DFT results

With rev-vdW-DF2, we obtain for N absorbed interstitially just under the (110) surface of Rh (N coverage of 1.6 atoms/nm², most favorable site 2.15 to 4.3 Å beneath the surface) a lowest of three vibrational eigenfrequencies with only the N atom free to move of 473 cm-1, a vibrational wavenumber of N in the frozen host (intermediate mode of three) of 496 cm-1 and a highest of the three N normal-mode frequencies in a rigid host of 499 cm-1.
With rev-vdW-DF2, we obtain for atomic N on the Al-terminated θ-CuAl2(001) surface (the most weakly bound atom of an adsorbed layer of 5.5 N atoms/nm² (4 per cell), with the others left on the surface, most stable site) a lowest of three vibrational eigenfrequencies with only the N atom free to move of 402 cm-1, a vibrational wavenumber of N in the frozen host (intermediate mode of three) of 550 cm-1 and a highest of the three N normal-mode frequencies in a rigid host of 633 cm-1.
Calculations on one additional N atom incorporated in an amorphous TiSi matrix (in one cell, at the highest saddle of the easiest endless path, with nearby atoms Ti 1.93, Si 1.95, Si 2.01, Ti 2.02, Ti 2.04 Å away) with DFT-r2SCAN (remark: a learned potential made the glass; no mode is imaginary here, as the unstable one also moves the host) yield a vibration frequency of the softest of the three nitrogen modes in a static host of 193 cm-1, a frequency of the second-lowest of the three nitrogen vibrational modes with the host held fixed of 442 cm-1 and a highest of the three normal-mode frequencies of nitrogen in a rigid host of 599 cm-1.